the reaction Al(Cp)* → Al* + (Cp)* on Al-terminated NiAl(100) | harmonic transition-state theory on optB88-vdW//rev-vdW-DF2 (remark: the same calculation in rev-vdW-DF2 missed its lab check on barriers; an adsorbate's ring lies on the surface, and has nearly left its metal; the barrier may be far too high, as the path may not begin at the reactant's lowest pose) | log10 of the forward rate constant in s⁻¹ (200 °C) 6.8 | log10 of the forward rate constant in s⁻¹ (300 °C) 8.0 | log10 of the forward rate constant in s⁻¹ (400 °C) 8.8
reaction Al(EtCp)(CH3)* → Al(CH3)* + (EtCp)* on Al/Ru-terminated RuAl(110) | harmonic transition-state theory on optB88-vdW//rev-vdW-DF2 (remark: the same calculation in rev-vdW-DF2 missed its lab check on barriers; an adsorbate's ring lies on the surface, and has nearly left its metal) | log10 of the forward rate constant in s⁻¹ (200 °C) 12.1 | log10 of the forward rate constant in s⁻¹ (300 °C) 12.2 | log10 of the forward rate constant in s⁻¹ (400 °C) 12.3
reaction N2H4* → 2 NH2* on Ru(10-15) precovered with 0.6 cymene per nm², 1.69 nm² cell, cymene: p-cymene | harmonic transition-state theory on optB88-vdW//rev-vdW-DF2 (remark: the same calculation in rev-vdW-DF2 missed its lab check on clean surfaces' barriers; the search may have missed a lower arrangement of the layer) | log10 of the forward rate constant in s⁻¹ (200 °C) 9.8 | log10 of the forward rate constant in s⁻¹ (300 °C) 10.4 | log10 of the forward rate constant in s⁻¹ (400 °C) 10.9 | log10 of the backward rate constant in s⁻¹ (300 °C, per site at unit coverages) -12.5
reaction (Cp)* → cyclo[CCHCHCHCH]* + H* on Ir(211) precovered with 5.5 O per nm², supercell area of 1.09 nm² | harmonic transition-state theory on optB88-vdW//rev-vdW-DF2 (remark: the same calculation in rev-vdW-DF2 missed its lab check on clean surfaces' barriers) | log10 of the forward rate constant in s⁻¹ (200 °C) 3.8 | log10 of the forward rate constant in s⁻¹ (300 °C) 5.5 | log10 of the forward rate constant in s⁻¹ (400 °C) 6.8 | log10 of the backward rate constant in s⁻¹ (300 °C, per site at unit coverages) 7.1
the reaction Co(CO)3(NO)* → Co(CO)3* + NO* on Si-terminated CoSi2(111) precovered with 8.1 H per nm², 1.12 nm² cell | harmonic transition-state theory on optB88-vdW//rev-vdW-DF2 (remark: the same calculation in rev-vdW-DF2 missed its lab check on clean surfaces' barriers; the layer rearranges into a lower form than its reference; counts from the reactant's rearranged layer; the top may be too high, as its layer is in a higher form than the reactant's; DFT didn't follow the whole path; may be too fast, as any rise to the separated fragments isn't counted) | log10 of the forward rate constant in s⁻¹ (200 °C) 8.1 | log10 of the forward rate constant in s⁻¹ (300 °C) 8.6 | log10 of the forward rate constant in s⁻¹ (400 °C) 9.0
bond scission of adsorbed SiF$_2$(CH$_3$)$_2$ that gives SiF(CH$_3$)$_2$* and F* on platinum (111) | harmonic transition-state theory on rev-vdW-DF2 (remark: this method missed its lab check on barriers) | log10 of the forward rate constant in s⁻¹ (200 °C) -0.8 | log10 of the forward rate constant in s⁻¹ (300 °C) 1.5 | log10 of the forward rate constant in s⁻¹ (400 °C) 3.1 | log10 of the backward rate constant in s⁻¹ (300 °C, per site at unit coverages) 11.8 | log10 of the reaction probability per collision from the gas (300 °C) -10.9
reaction Ta(NH3)Cp2* → Ta(NH3)(Cp)* + (Cp)* on N-terminated ε-TaN(10-11) | harmonic transition-state theory on optB88-vdW//rev-vdW-DF2 (remark: the same calculation in rev-vdW-DF2 missed its lab check on barriers; a much lower path may exist; an earlier saddle may be higher; only an estimate, as no saddle converged) | log10 of the forward rate constant in s⁻¹ (200 °C) 2.8 | log10 of the forward rate constant in s⁻¹ (300 °C) 4.9 | log10 of the forward rate constant in s⁻¹ (400 °C) 6.4 | log10 of the backward rate constant in s⁻¹ (300 °C, per site at unit coverages) -1.5
the reaction SiH2I2* → SiHI2* + H* on Si-terminated Mo3Si(110) precovered with 8.9 Si per nm², 1.35 nm² cell | harmonic transition-state theory on r2SCAN+rVV10//rev-vdW-DF2 (remark: the same calculation in rev-vdW-DF2 missed its lab check on clean surfaces' barriers; DFT didn't follow the whole path) | log10 of the forward rate constant in s⁻¹ (200 °C) 10.1 | log10 of the forward rate constant in s⁻¹ (300 °C) 10.4 | log10 of the forward rate constant in s⁻¹ (400 °C) 10.6 | log10 of the reaction probability per collision from the gas (300 °C) -1.1
elementary step SiH$_3$N(CH$_3$)$_2$* → N(CH$_3$)$_2$* + SiH$_3$* over the Si termination of NbSi$_2$(10$\bar{1}$2) in the presence of preadsorbed chlorine (9.1 atoms/nm²), supercell area of 1.53 nm² | harmonic transition-state theory on r2SCAN+rVV10//rev-vdW-DF2 (remark: the same calculation in rev-vdW-DF2 missed its lab check on clean surfaces' barriers; the surface itself rearranges; an adsorbed state may be short-lived; the layer has a lower arrangement that the search missed; the layer rearranges into a higher form than its reference, and a lower one may exist; the search may have missed a lower arrangement of the layer; may include a further rebuilding of the surface; may be too fast, as any rise to the separated fragments isn't counted) | log10 of the forward rate constant in s⁻¹ (200 °C) -3.8 | log10 of the forward rate constant in s⁻¹ (300 °C) -1.5 | log10 of the forward rate constant in s⁻¹ (400 °C) 0.2
the reaction SiH4* + Cl* → SiH3* + HCl* on Si-terminated NiSi2(111) precovered with 9.5 Cl per nm², 1.15 nm² cell | harmonic transition-state theory on r2SCAN+rVV10//rev-vdW-DF2 (remark: the same calculation in rev-vdW-DF2 missed its lab check on clean surfaces' barriers; the surface itself rearranges; the barrier may be too high, as the path starts above the reactants' lowest state; the layer rearranges into a higher form than its reference, and a lower one may exist) | log10 of the forward rate constant in s⁻¹ (200 °C, per site at unit coverages) -21.6 | log10 of the forward rate constant in s⁻¹ (300 °C, per site at unit coverages) -16.1 | log10 of the forward rate constant in s⁻¹ (400 °C, per site at unit coverages) -12.2
reaction NiCp(NO)* → Ni(NO)* + (Cp)* on Ni-terminated δ-Ni2Si(100) (axes b < a < c) precovered with 7.6 H per nm², supercell area of 1.05 nm² | harmonic transition-state theory on optB88-vdW//rev-vdW-DF2 (remark: the same calculation in rev-vdW-DF2 missed its lab check on clean surfaces' barriers; the layer rearranges into a higher form than its reference, and a lower one may exist; the barrier may be too high, as the path starts above the reactants' lowest state; may be too fast, as any rise to the separated fragments isn't counted) | log10 of the forward rate constant in s⁻¹ (200 °C) -3.6 | log10 of the forward rate constant in s⁻¹ (300 °C) -0.7 | log10 of the forward rate constant in s⁻¹ (400 °C) 1.3
MoCl$_4$* + Al* → MoCl$_3$* + AlCl* on Mo(321) predosed to 5.4 Al per nm², supercell area of 1.11 nm² | harmonic transition-state theory on r2SCAN+rVV10//rev-vdW-DF2 (remark: the same calculation in rev-vdW-DF2 missed its lab check on clean surfaces' barriers; it may split as it lands; only an estimate, as no saddle converged; may be too fast, as any rise to the separated fragments isn't counted) | log10 of the forward rate constant in s⁻¹ (200 °C, per site at unit coverages) 5.3 | log10 of the forward rate constant in s⁻¹ (300 °C, per site at unit coverages) 6.6 | log10 of the forward rate constant in s⁻¹ (400 °C, per site at unit coverages) 7.6
bond scission of adsorbed CHCO that gives CHC* and O* on rhodium (100) | harmonic transition-state theory on rev-vdW-DF2 (remark: this method missed its lab check on barriers) | log10 of the forward rate constant in s⁻¹ (200 °C) -6.0 | log10 of the forward rate constant in s⁻¹ (300 °C) -2.7 | log10 of the forward rate constant in s⁻¹ (400 °C) -0.5 | log10 of the backward rate constant in s⁻¹ (300 °C, per site at unit coverages) -4.1
C$_2$H$_5$* dissociation to C$_2$H$_4$* + H* on the HfN(100) surface exposing both Hf and N | harmonic transition-state theory on RPBE//rev-vdW-DF2 | log10 of the forward rate constant in s⁻¹ (200 °C) 1.7 | log10 of the forward rate constant in s⁻¹ (300 °C) 3.8 | log10 of the forward rate constant in s⁻¹ (400 °C) 5.2 | log10 of the backward rate constant in s⁻¹ (300 °C, per site at unit coverages) 5.3
reaction Al(EtCp)Cl2* → AlCl2* + (EtCp)* on Al/Ir-terminated IrAl(110) | harmonic transition-state theory on RPBE//rev-vdW-DF2 (remark: an adsorbate's ring lies on the surface, and has nearly left its metal) | log10 of the forward rate constant in s⁻¹ (200 °C) 7.8 | log10 of the forward rate constant in s⁻¹ (300 °C) 8.9 | log10 of the forward rate constant in s⁻¹ (400 °C) 9.7
reaction AlCl3* → AlCl2* + Cl* on Al-terminated θ-CuAl2(001) precovered with 2.2 hfac per nm², 1.83 nm² cell, hfac: hexafluoroacetylacetonate | harmonic transition-state theory on r2SCAN+rVV10//rev-vdW-DF2 (remark: the same calculation in rev-vdW-DF2 missed its lab check on clean surfaces' barriers; the layer rearranges into a lower form than its reference; the surface itself rearranges; counts from the reactant's rearranged layer; the search may have missed a lower arrangement of the layer; may be too fast, as any rise to the separated fragments isn't counted) | log10 of the forward rate constant in s⁻¹ (200 °C) 7.1 | log10 of the forward rate constant in s⁻¹ (300 °C) 8.1 | log10 of the forward rate constant in s⁻¹ (400 °C) 8.8